trigonal InGaPBi [No. 156]; WC; C44 18.62 GPa; isotropic Poisson ratio (VRH) 0.301; isotropic aggregate VP 3.680 km s⁻¹; polycrystalline shear wave velocity 1.963 km s⁻¹; Debye temperature ΘD from the average sound velocity 213.1 K